1. reaction Ru(acac)2(CO)2(g) + 8 O2(g) → Ru(s) + 10 CO2(g) + 2 CO(g) + 7 H2(g), acac: acetylacetonate: CCSD(T) with measured sublimation enthalpies 298 K reaction enthalpy -31.90 eV
2. reaction Rh(acac)(CO)2(g) + 5/2 H2(g) → Rh(s) + 4 CO(g) + 3 CH4(g), acac: acetylacetonate: ωB97M(2) with measured sublimation enthalpies (remark: the same calculation in ωB97M-V missed its lab check) 298 K reaction enthalpy -0.10 eV
3. reaction TiI4(g) + 10/3 SiH3CH3(g) → TiSi2(s) + 4/3 SiI3CH3(g) + 4 H2(g) + 2 CH4(g): CCSD(T) with measured sublimation enthalpies and rev-vdW-DF2's formation energy of the solid 298 K reaction enthalpy -1.49 eV
4. reaction MoH2Cp2(g) + 10 H2O(g) → Mo(s) + 10 CO(g) + 16 H2(g): CCSD(T) with measured sublimation enthalpies 298 K reaction enthalpy 10.69 eV
5. the reaction Ir(EtCp)(chd)(g) + 69/4 O2(g) → Ir(s) + 13 CO2(g) + 17/2 H2O(g), chd: 1,3-cyclohexadiene: ωB97M-V with measured sublimation enthalpies (remark: this method missed its lab check) 298 K reaction enthalpy -74.62 eV
6. the reaction 3 Ir(acac)(CO)2(g) + 10 SiH2I2(g) → Ir3Si5(s) + 3 CH3C(O)CHCCH2(g) + 5 SiI4(g) + 3/2 CO2(g) + 9/2 CO(g) + 10 H2(g) + 3/2 H2O(g), acac: acetylacetonate: ωB97M-V with measured sublimation enthalpies and rev-vdW-DF2's formation energy of the solid (remark: this method missed its lab check) 298 K reaction enthalpy 0.70 eV
7. net deposition reaction Mo(C6H6)2 (g) + 4 Si2Cl6 (g) -> MoSi2 (s) + 2 C6H6 (g) + 6 SiCl4 (g): CCSD(T) with measured sublimation enthalpies and rev-vdW-DF2's formation energy of the solid 298 K reaction enthalpy -4.04 eV
8. reaction TaI5(g) + 9/2 SiH3N(CH3)2(g) → TaSi2(s) + 9/2 CH3NCH2(g) + 5/2 SiI2(g) + 9 H2(g): ωB97M(2) with measured sublimation enthalpies and rev-vdW-DF2's formation energy of the solid (remark: the same calculation in ωB97M-V missed its lab check) 298 K reaction enthalpy 8.29 eV
9. the reaction Ni(acac)2(g) + 2 SiH2I2(g) → NiSi2(s) + 3 C2H2(g) + 4 CO(g) + 4 H2(g) + 4 HI(g), acac: acetylacetonate: ωB97M-V with measured sublimation enthalpies and rev-vdW-DF2's formation energy of the solid (remark: this method missed its lab check) 298 K reaction enthalpy 11.69 eV
10. reaction TiCl4(g) + 13/3 Al(CH3)3(g) + 13/2 H2(g) → Al3Ti(s) + 4/3 AlCl3(g) + 13 CH4(g): ωB97M(2) with measured sublimation enthalpies and rev-vdW-DF2's formation energy of the solid (remark: the same calculation in ωB97M-V missed its lab check) 298 K reaction enthalpy -9.14 eV